Calculated properties

Zn2LaCa2Ge2 (R-3m) by r²SCAN+rVV10 → minimum Zn–Ge interatomic distance 2.43 Å, minimum Ca–Ge interatomic distance 3.18 Å, minimum La–Zn interatomic distance 3.25 Å